DFT results

Crystal; Case; Theory; Remark; Result
B_ad on the (100) face of Cu; B coverage 1.7 atoms/nm², lowest-energy site; rev-vdW-DF2; this method missed its lab check on pure metals; adsorption energy of B relative to gas-phase BH3 − 3/2 H2 (negative = exothermic) -0.10 eV
clean InN(0001) 2x2, In adatom model; reaction AlCH3(g) → AlCH3* (adsorption of a growth species), 1.30 nm² supercell; HSE06-D3(BJ)//r2SCAN+rVV10; "not checked against measurements; its electronic state is in doubt"; energy of the adsorbed system relative to the separated surface and adsorbate -3.02 eV
clean GaAs(001)-β2(2×4); reaction InCl(g) → InCl* (adsorption of a growth species), 2.55 nm² supercell; ωB97M-V//r2SCAN+rVV10; not checked against measurements; energy of the adsorbed system relative to the separated surface and adsorbate -1.50 eV
one HCl molecule on free-standing monolayer h-BN with a triangular 16-atom hole (ten B and six N) whose 12 rim atoms are replaced by O; relaxed defect asymmetric between its two sides, one designated the upper; r2SCAN+rVV10; r2SCAN+rVV10 missed its lab check on the few such cases measured; "adsorption energy in the physisorption well on the upper side, negative if bound -0.330 eV; upper-side well-to-transition-state barrier for passage through the sheet 0.119 eV"
atomic boron on the stepped (10-15) surface of ruthenium; B coverage 1.0 atoms/nm², lowest-energy site; r2SCAN+rVV10 on rescaled rev-vdW-DF2 geometries; the same calculation in rev-vdW-DF2 missed its lab check on pure metals; adsorption energy of B relative to gas-phase BH3 − 3/2 H2 (negative = exothermic) -1.95 eV
clean InAs(110); reaction Sb2(g) → Sb2* (adsorption of a growth species), 1.57 nm² cell; r2SCAN+rVV10; not checked against measurements; energy of the adsorbed system relative to the separated surface and adsorbate -1.76 eV
one N2 molecule on free-standing monolayer 1H-MoS2 with a vacancy of one Mo and three of its S neighbours (cut from the upper face); -; r2SCAN+rVV10; "r2SCAN+rVV10 missed its lab check on the few such cases measured; the defect has reconstructed, with an atom moved to another site"; adsorption energy in the physisorption well on the upper side, negative if bound -0.143 eV
one Ar atom on free-standing monolayer h-BN with a 16-atom hole (four rings, fused as in pyrene) whose 10 rim atoms each carry one H; relaxed defect asymmetric between its two sides, one designated the upper; rev-vdW-DF2 on r2SCAN+rVV10 geometries; r2SCAN+rVV10 missed its lab check on the few such cases measured; adsorption energy (in its physisorption well on the way in from above, negative if bound) -0.102 eV
atomic B on the ferromagnetic Ni(100) surface; 1.8 B atoms/nm², most stable site; r2SCAN+rVV10 on rescaled rev-vdW-DF2 geometries; the same calculation in rev-vdW-DF2 missed its lab check on pure metals; adsorption energy of B relative to gas-phase BH3 − 3/2 H2 (negative = exothermic) -1.74 eV
atomic C on the Al-terminated γ-TiAl(110) surface; indices of the four-atom cell, 1.5 C atoms/nm², most stable site; rev-vdW-DF2; this method missed its lab check on pure metals; energy of adsorption per C atom from CH4 gas, releasing 2 H2 to the gas phase (negative for an exothermic reaction) 1.23 eV
one H2 molecule on free-standing graphene with a 16-atom hole (four rings, fused as in pyrene) whose 10 rim atoms are replaced by O; -; rev-vdW-DF2 on r2SCAN+rVV10 geometries; r2SCAN+rVV10 missed its lab check on the few such cases measured; energy of the physisorbed state relative to the separated adsorbate and surface -0.045 eV
Cl_ad on the (100) face of Mo; Cl coverage 1.3 atoms/nm², lowest-energy site; RPBE on rescaled rev-vdW-DF2 geometries; the same calculation in rev-vdW-DF2 missed its lab check on pure metals; chemisorption energy of Cl relative to HCl(g) − ½ H2(g), negative if exothermic -1.91 eV